According to PBEsol, MgPd4Zn2Ga in P4/mmm has a V/N of 14.2 Å^3/atom.

At the N12 level, rocksalt TaC in Fm-3m shows a calculated VBM–CBM gap of 0.00 eV.

According to SOGGA, LaYS2 in R-3m has a (ρλ)_ab of 12.67 10⁻¹⁶ Ω m² and a ρλ along the c-axis of 11.37 10⁻¹⁶ Ω m².

At the LDA level, Au4CuSi in Cmmm shows a calculated VBM–CBM gap of 0.00 eV.

At the MACE-MPA-0 (machine-learned potential) level, SrNiSnGe2 in I4mm shows a polycrystalline shear modulus in the Voigt-Reuss-Hill approximation of 29.43 GPa, an isotropic Young's modulus in the Voigt–Reuss–Hill (VRH) scheme of 77.24 GPa, an elastic stiffness c11 of 104.9 GPa, an elastic stiffness c12 of 46.29 GPa, an elastic stiffness c13 of 51.39 GPa and an elastic stiffness c33 of 109.3 GPa.

According to PET-OMat-S (machine-learned potential), HfMoNi2Ge4 in P4mm has an elastic stiffness c44 of 82.85 GPa, a ν_H of 0.312, a longitudinal wave speed c_L in a polycrystal of 4.851 km/s, an isotropic aggregate V_S of 2.535 km/s and a Debye temperature from elastic wave velocities of 340.7 K.

According to PBEsol+SOC, TiAl5 in P6322 has a magnetic moment per atom of 0.16 μB/atom.

At the LDA level, CaAuSi in P4/nmm shows an electronic DOS in a window of about ±0.2 eV centered on the Fermi energy of 0.543 states/eV per atom.